Computed values

Crystal	Space group	System	Method	Remark	Result
amorphous In-Ga-Zn oxide (In:Ga:Zn = 5:1:6)	-	In atom (with a share of the trapped electrons; neighbours O at 2.14, 2.27, 2.34 and 2.42 Å; nearest metal Zn at 2.84 Å; 1.57 Å from the defect) at an O vacancy holding one H (charge -1; as H on metal; the missing O was bonded to 2 In and 2 Zn; nearest metals In at 1.6 Å, In at 1.9 Å, In at 2.5 Å, Zn at 2.5 Å and Zn at 2.8 Å)	HSE06 ΔSCF on r2SCAN geometries	not checked against measurements; a learned potential made the glass; it may ionize in a larger cell; metals trap two of the electrons, and in HSE06 such forms are almost never as stable as charge +1; includes a lasting rearrangement of the glass; without the cell's charged background, about 0.2 eV higher per unit of positive charge	core-level In 3d binding-energy shift (relative to its element's mean in the defect-free film) -0.10 eV
reaction cyclo[CH(SiH)CHCHCHCH]* → (Cp)* + SiH* on Si-terminated ZrSi2(021) (axes c < a < b)	-	-	RPBE//rev-vdW-DF2	-	activation barrier from the adsorbed reactant 0.24 eV
self-trapped holes (peroxide, charge state +2) in amorphous In-Zn-O (In:Zn = 1:3)	-	on atoms within a few Å of an O site at the top of the valence band, originally bonded to Zn at 1.91 Å, Zn at 1.93 Å, Zn at 1.97 Å, Zn at 2.18 Å, Fermi level at the conduction band minimum, against the perfect film	DD-PBE0	a learned potential made the glass; not checked against measurements, and a related check on crystals missed; one site in one model	formation energy (charge +2) 2.91 eV
CHOH* → COH* + H* on Rh(111)	-	-	optB88-vdW//rev-vdW-DF2	the same calculation in rev-vdW-DF2 missed its lab check	activation barrier from the adsorbed reactant 0.11 eV
HfAl	Cmcm	Hf vacancy	DFT (r2SCAN)	-	relaxation volume (192-site supercell) -3.9 Å³; distance from the vacant site to the nearest Al atom 2.71 Å
(0001) surface of cobalt with every fcc hollow occupied by one hydrogen atom	-	surface Co atom (bonded to 12 Co; 2.0 Å below the surface's top heavy atom; one of 16 alike)	r2SCAN ΔSCF on r2SCAN+rVV10 geometries	its calibration, in a metal, may not carry over; about the mean of a spin-split line	core-level Co 2p3/2 binding energy (from the Fermi level, calibrated to one measured line) 778.41 eV
organosilica glass (SiCOH) with Si:CH3 = 3:1 (model composition Si$_{30}$C$_{10}$O$_{55}$H$_{30}$)	-	reaction Si-O + H2O → Si-OH + H-O of one molecule with one Si-O bond, one bond selected for low E$_{TS}$, r = 1.62 Å, CN(attacked Si) = 4 O, CN(leaving O) = 2 Si, θ(Si–O–Si) = 122°	transition-state theory on r2SCAN+rVV10	not checked against measurements; the glass is a bond-switching model; no tunnelling or back reaction	log10 of the prefactor in s⁻¹ (including the zero-point term, 900 °C) 11.2
Ca$_{3}$Zr$_{2}$O$_{7}$ in the Ruddlesden-Popper structure	-	(001) film at -2% biaxial strain, space group Cmc21, the ideal Ruddlesden-Popper cell's axes a ≤ b	DFT (LDA)	not checked against measurements	mean polar displacement of Zr along a 0.034 Å; mean polar displacement of Zr along b 0.034 Å; mean polar displacement of Zr along c 0.000 Å; ionic polarization from formal charges 13.5 μC/cm²
oxygen vacancy near the a-Al$_{2}$O$_{3}$/a-In$_{3}$GaZn$_{2}$O$_{8}$ interface	-	site in the amorphous In$_{3}$GaZn$_{2}$O$_{8}$ film, 6.8 Å off interface 1, bonds to 1 gallium, 1 indium and 2 zinc	TASK	one site in one model; includes a wider rearrangement of the stack; not converged with the cell's size; an unsure charge correction; a lower structure may be missing; the same calculation in HSE06 missed its lab check	effective correlation energy U (charge +1) 0.38 eV
amorphous In-Ga-Zn oxide (In:Ga:Zn = 3:1:2)	-	O atom (bonded to 2 In, 1 Ga and 1 Zn; 3.89 Å from the defect) at interstitial H (charge -1; as H on metal; nearest metals Zn at 1.6 Å, In at 2.1 Å, Zn at 2.6 Å, Zn at 2.7 Å and Zn at 3.1 Å)	DFT (r2SCAN)	such values missed their lab check; a learned potential made the glass; usually not the lowest form at this charge; the sign means little, as η is near 1	quadrupole coupling C_Q of ¹⁷O 2.73 MHz; field-gradient asymmetry η 0.92
gas-phase Ni(CO)$_{2}$(NH$_{3}$) fragmentation yielding Ni(CO)(NH$_{3}$) and CO	-	-	ωB97M-V//ωB97X-D3(BJ)	not checked against measurements	bond dissociation energy at 0 K 0.99 eV
SiCl4 adsorbed on bare α-quartz SiO2(0001), closed by siloxane bridges	-	coverage 0.70 per nm², intact	RPA+rSE@PBEsol//r2SCAN+rVV10	not checked against measurements	adsorption energy (negative if bound) -0.31 eV
Ga$_{2}$O$_{3}$ in the amorphous state	-	O atom (bonded to 3 Ga; 3.67 Å from the defect) at interstitial H (charge +1; as a hydroxyl; nearest metals Ga at 2.4 Å, Ga at 2.5 Å, Ga at 2.7 Å, Ga at 3.1 Å and Ga at 3.3 Å)	HSE06 on r2SCAN geometries	such values missed their lab check; a learned potential made the glass; includes a lasting rearrangement of the glass	quadrupole coupling C_Q of ¹⁷O -4.59 MHz
H-capped Si(111) (every first-layer Si bearing a single H)	-	ordered monolayer of the alkyne C6H10 (Si-H* + R-C≡CH → Si-CH=CHR*, R = butyl), surface density 3.91 molecules per nm², 2 in each cell	rev-vdW-DF2	this kind of calculation missed its lab check	monolayer thickness (from the uncoated surface's top atom to the molecules', not counting H) 6.5 Å
ionizing collision of an electron with a free AsHCl$_{2}$ molecule producing AsHCl + Cl⁺ + 2e	-	-	ωB97M-V//ωB97X-D3(BJ)	not checked against measurements	thermochemical threshold energy at 0 K 16.14 eV
Au	Fm-3m	Fe on Au's site at the intrinsic stacking fault on (111)	DFT (r2SCAN)	not checked against measurements; an electronic state is unsure	segregation energy (on the site nearest the fault plane, negative if bound) 0.046 eV; segregation energy (on the lowest site near the fault, negative if bound) 0.004 eV